Simulation summary

| formula | system | functional | interatomic distance d_Be–N from the defect Be, averaged over 3 adjacent N atoms [angstrom] | interatomic distance d_F–Ga from the defect F, averaged over 3 adjacent Ga atoms [angstrom] |
|---|---|---|---|---|
| gallium(III) nitride (GaN) | fluorine-beryllium pair (F_N–Be_Ga), q = +1, point group Cs | HSE06 at r2SCAN's lattice | 1.710 | 2.122 |